TiSi3O8 [P-3m1], ordered, space group P3m1, 20% unlike pairs by HSE06 (remark: doubtful: it includes the strain energy of another functional's geometry) => energy relative to the P3m1 order with 50% unlike pairs 16.95 meV/atom
NaLiSe2 [P63/mmc] by PBE+D3(BJ) (remark: doubtful: it includes the strain energy of another functional's geometry) => energy relative to the P3m1 order with 50% unlike pairs -8.439 meV/atom